First-principles data

Calculations on the reaction HCl(g) → Cl(surface) + 1/2 H2(g) on GaAs (110) surface, bare before adsorption, with 3.0 × 10¹⁴ Cl atoms/cm² adsorbed (1.35 nm² cell) with r²SCAN+rVV10 (remark: this method missed its lab check on metals; a rebuilt layer, which a real surface needn't reach) yield an integral reaction energy at this coverage, averaged from zero coverage of -0.87 eV.
With rev-vdW-DF2//r²SCAN+rVV10, we obtain for a neutral P atom on Si's site in 4H-SiC(000-1) covered with H (0.98 nm² cell) (remark: r2SCAN+rVV10 missed its lab check; its electronic state is in doubt) an E_seg (layer 6 → layer 2), negative if favorable of 0.14 eV and a segregation energy to the 4th atomic layer from the 6th (negative = energetically favored) of 0.02 eV.
Calculations on C6H6 on Ru(10-11) with rev-vdW-DF2 (remark: this method missed its lab check on binding energies) yield a G_ads (harmonic), 10 Pa, 200 °C of -1.45 eV, a G_ads (harmonic), 10 Pa, 300 °C of -1.18 eV and a G_ads (harmonic), 10 Pa, 400 °C of -0.92 eV.
Calculations on the surface reaction ScI3(ads) + Al(ads) → ScI2(ads) + AlI(ads) on Al/Sc-terminated Al3Sc(111) with harmonic transition-state theory on RPBE//rev-vdW-DF2 yield a log10 k_fwd (s⁻¹ per site, unit coverages) at 200 °C of 5.5, a log10 k_fwd (s⁻¹ per site, unit coverages) at 300 °C of 6.7, a log10 k_fwd (s⁻¹ per site, unit coverages) at 400 °C of 7.5 and a log₁₀(k_−1/s⁻¹), reverse step, per site with θ = 1 for each reacting adsorbate, T = 300 °C of 11.2.